First-principles data

| Compound | System | Functional | Work function [eV] |
|---|---|---|---|
| LaIrSi-type BaPtAs | (001) surface, film thickness 10.2 Å | DFT-PBE | 3.2 |